Calculated properties

According to PET-OMAD-S+D3(BJ) (machine-learned potential), ordered InTe0.5Se0.5 (#160) has a lowest zone-center optical phonon frequency (negative if imaginary) of 30.61 cm-1. When In2S3 (β, I41/amd) is measured, the electronic permittivity is 6.5 (300 K, n-type). When In2S3 (γ, P-3m1) is measured, the refractive index is 3.06 (300 K, As-doped). At the PBEsol level, In2S3 (#9) shows a lowest zone-center optical phonon frequency (negative if imaginary) of 46.94 cm-1, a one-third of the trace of the high-frequency dielectric tensor of 6.277 and a n∞ (orientational average) of 2.505. At the PBE level, SbAlAs2 (#156) shows a lowest zone-center optical phonon frequency (negative if imaginary) of 75.32 cm-1. According to PET-OMAD-S+D3(BJ) (machine-learned potential), BaB6 (#221) (-1.2% biaxial strain in the (110) plane) has a lowest zone-center optical phonon frequency (negative if imaginary) of 237.1 cm-1. According to PBE+D3(BJ), Se2S (#5) (-1% biaxial strain in the (001) plane) has a lowest zone-center optical phonon frequency (negative if imaginary) of 128.3 cm-1. According to GFN1-xTB (tight binding), c-BP (+3% biaxial strain in the (001) plane, other dimensions held) has a lowest zone-center optical phonon frequency (negative if imaginary) of 731.8 cm-1. At the PBEsol+D3 level, CaCd2As2 (#164) (-1.5% biaxial strain in the (0001) plane, other dimensions held) shows a lowest zone-center optical phonon frequency (negative if imaginary) of 70.22 cm-1. According to MACE-MPA-0 (machine-learned potential), BaHfO2 (#160) has a lowest zone-center optical phonon frequency (negative if imaginary) of -27.66 cm-1. At the RPBE level, Ag2S (#63) (-1.5% biaxial strain in the (001) plane, other dimensions held) shows a lowest zone-center optical phonon frequency (negative if imaginary) of 33.19 cm-1. At the PET-OMat-S (machine-learned potential) level, HfMoNbN3 (#44) shows a lowest zone-center optical phonon frequency (negative if imaginary) of -137.9 cm-1. At the PBE level, a 2D sheet of ordered In0.5Ga0.5S (+1% biaxial strain in its plane) shows a lowest zone-center optical phonon frequency (negative if imaginary) of 54.00 cm-1. At the PBE level, AgAlO2 (P63/mmc) shows a lowest zone-center optical phonon frequency (negative if imaginary) of 51.66 cm-1. According to GFN1-xTB (tight binding), hcp Ru (P63/mmc) (+1% biaxial strain in the (0001) plane, other dimensions held) has a lowest zone-center optical phonon frequency (negative if imaginary) of 153.1 cm-1. At the SevenNet-l3i5 (machine-learned potential) level, LuYTa2O8 (C2) shows a lowest zone-center optical phonon frequency (negative if imaginary) of 96.22 cm-1. At the PET-OMat-S (machine-learned potential) level, Zr3TaSi8 (#21) shows a lowest zone-center optical phonon frequency (negative if imaginary) of 126.0 cm-1. At the PET-OMat-S (machine-learned potential) level, Hf4Nb (#164) shows a lowest zone-center optical phonon frequency (negative if imaginary) of -72.94 cm-1. According to PBEsol, ordered Ga0.5Al0.5P (#115) (+1.5% uniaxial strain along [100]) has a lowest zone-center optical phonon frequency (negative if imaginary) of 117.8 cm-1 and a one-third of the trace of the high-frequency dielectric tensor of 9.507. At the PET-OMat-S (machine-learned potential) level, AuAgI2 (R3m) shows a lowest zone-center optical phonon frequency (negative if imaginary) of 14.40 cm-1. According to PET-OMAD-S (machine-learned potential), ordered PbHgSe0.5Te1.5 (#8) has a lowest zone-center optical phonon frequency (negative if imaginary) of 17.83 cm-1. At the LDA level, LiBeAs (#129) (-2% uniaxial strain along [100]) shows a lowest zone-center optical phonon frequency (negative if imaginary) of 115.1 cm-1. At the MACE-MPA-0+D3(BJ) (machine-learned potential) level, Si3CO8 (C2/m) shows a lowest zone-center optical phonon frequency (negative if imaginary) of -486.9 cm-1. According to PBE, Pb3Hf3N8 (#44) has a lowest zone-center optical phonon frequency (negative if imaginary) of 30.65 cm-1. At the PET-MAD-S 1.6 (machine-learned potential) level, Li2BiSbF12 (#2) shows a lowest zone-center optical phonon frequency (negative if imaginary) of 67.16 cm-1. According to PBEsol, Cs2K3AgO2Te (#115) has a lowest zone-center optical phonon frequency (negative if imaginary) of 21.42 cm-1.